LDA run on AlMn2Pd9 (P-3m1, no. 164) (remark: doubtful: it includes the strain energy of another functional's geometry) finished: ΔE_mix vs. Pm-3m MnPd3 and Pm-3m AlPd3 = -4.796 meV/atom